Calculated properties

- amorphous InZnO_x (In/Zn = 5/1), In atom (bonded to 5 O at 2.07 to 2.22 Å), quenched sample no. 4, free of defects: r²SCAN (remark: such values missed their lab check, which had only other elements; a learned potential made the glass; the sign means little, as η is near 1) C_Q (e²qQ/h) of ¹¹⁵In 204 MHz, ηQ 0.96
- orthorhombic MoN (space group Pnma, #62), Os-on-Mo substitution (Os_Mo): r²SCAN (remark: not checked against measurements; the perfect host can distort, which makes this less sure) defect formation energy of dissolved Os, chemical potentials fixed by bulk Os and bulk Mo 2.57 eV
- monoclinic HfO2 (space group P21/c), F on O's site next to Ti on Hf's site, charge 0, spin 1/2, on the O site with 3 Hf at a mean 2.08 Å, about C1 symmetry, nucleus: Hf with 7 O at 2.06 to 2.26 Å, 3.33 Å from the atom with the most spin: r²SCAN on HSE06 geometries (remark: hardly checked against measurements for such a metal; the isotropic part lacks core polarization) isotropic hyperfine coupling constant of ¹⁷⁷Hf 9.46 MHz, ¹⁷⁷Hf dipolar HFC A_dip (A∥ = A_iso + 2A_dip) 0.22 MHz
- gaseous ZrF2(NMe2), name: (dimethylamido)difluorozirconium: binary-encounter-Bethe (BEB) theory on G0W0 levels//ωB97X-D3(BJ) (remark: not checked against measurements) peak electron-impact total ionization cross section (TICS) 15.3 Å², energy of the electron-impact ionisation cross-section maximum 82 eV
- Si₀.₅Ge₀.₅ grown pseudomorphically on Si(001), Si atom (bonded to 4 Si at 2.35 to 2.62 Å; 2.1 Å from the defect's centre; 0.7 Å into the Si from the interface) at a Si vacancy (charge -2; 2.0 Å into the Si from the interface) in a stack: HSE06 (remark: one small model of the interface) silicon partial atomic charge (IAO scheme, ground state) -0.09 e
- CH₃CH₂OH* dissociation to CH₃CHOH* + H* on Cl/Ir(111) with 7.8 Cl atoms/nm², simulation cell of 1.03 nm² in the surface plane: rev-vdW-DF2 (remark: this method missed its lab check on clean surfaces' barriers; the search may have missed a lower arrangement of the layer; the barrier may be too low, as DFT didn't follow the whole path) reverse activation energy relative to the separately adsorbed products 0.27 eV, saddle-point energy with respect to the gaseous reactant 0.33 eV
- five-coordinate site of α-AlF₃(011̄2), ligand transfer F* + In(CH3)3 → CH3* + InF(CH3)2, which hands CH3 to a top Al atom (originally bonded to 5 F), lateral cell area of 1.92 nm²: RPBE//r²SCAN+rVV10 (remark: r2SCAN+rVV10 missed its lab check on barriers; a lower path may exist) reaction barrier with respect to the adsorbed reactant 0.83 eV, saddle-point energy relative to the separated reactants 0.27 eV, reverse activation energy from the adsorbed products -0.03 eV, overall barrier height with desorption, max(Ej − Ei) for state j after state i 2.06 eV
- the gas-phase protolysis SiH2ClN(CH3)2 + HCl → SiHCl2N(CH3)2 + H2: ωB97X-D3(BJ) entropy change from separated reactants to the transition state on the singlet potential energy surface at 298 K and 1 bar -142.6 J/(mol K), zero-point energy correction to the activation enthalpy from separated reactants (singlet pathway) 3.9 kJ/mol
- C (space group Fd-3m), Zn on C's site, charge +1, spin 3/2, about Td symmetry, nucleus: C with 3 C at 1.50 Å and 1 Zn at 1.82 Å, with the most spin, mean of 4 alike: r²SCAN on HSE06 geometries local spin population from Voronoi analysis 0.364 electrons
- a-InGaZnO (In:Ga:Zn = 2:3:1), In atom (with a share of the trapped electrons; neighbours O at 2.07, 2.12 and 2.17 Å; nearest metal In at 2.77 Å; 1.47 Å from the defect) at an O vacancy with one H 2.6 Å away (charge -1; as H on metal; the missing O was bonded to 3 In; the metals nearest to the vacant site are In at 1.5 Å, In at 2.0 Å, In at 2.3 Å, Ga at 3.1 Å and Zn at 3.2 Å): LAK ΔSCF on r²SCAN geometries (remark: not checked against measurements; a learned potential made the glass; metals trap two of the electrons, and in HSE06 such forms are almost never as stable as charge +1; without the cell's charged background, about 0.2 eV higher per unit of positive charge) indium 3d core-level binding energy minus its mean value in the film without defects -0.72 eV
- a-InGaZnO (In:Ga:Zn = 2:1:1), O atom (neighbours In at 2.05 Å (which has 5 O), In at 2.09 Å (6 O), In at 2.29 Å (4 O); 2.26 Å from the defect) at an O vacancy with one H 3.4 Å away (charge -1; as H on metal; the missing O was bonded to 3 In and 1 Zn; the metals nearest to the vacant site are Ga at 1.6 Å, In at 1.7 Å, In at 2.4 Å, Zn at 3.0 Å and In at 3.6 Å): r²SCAN (remark: such values missed their lab check; a learned potential made the glass; metals trap two of the electrons, and in HSE06 such forms are almost never as stable as charge +1) oxygen-17 quadrupolar coupling C_Q 5.58 MHz, ηQ 0.60
- HfF4(100), ligand transfer F* + SiCl4 → Cl* + SiFCl3, which hands Cl to a top Hf atom (originally bonded to 6 F; already with 1 Cl in place of as many F), 1.52 nm² cell: transition-state theory on ωB97M-V//r²SCAN+rVV10 (remark: r2SCAN+rVV10 missed its lab check on barriers) log10 of the gas-surface reaction rate per open site in s⁻¹ at 1 Torr and 150 °C, gas phase as the initial state -3.8, log10 of the gas-surface reaction rate per open site in s⁻¹ at 1 Torr and 250 °C, gas phase as the initial state -3.0, log10 of the gas-surface reaction rate per open site in s⁻¹ at 1 Torr and 350 °C, gas phase as the initial state -2.5, log10 of the first-order rate constant in s⁻¹ for reaction of the adsorbed reactant at 150 °C 1.1, log10 of the first-order rate constant in s⁻¹ for reaction of the adsorbed reactant at 250 °C 3.0, log10 of the first-order rate constant in s⁻¹ for reaction of the adsorbed reactant at 350 °C 4.4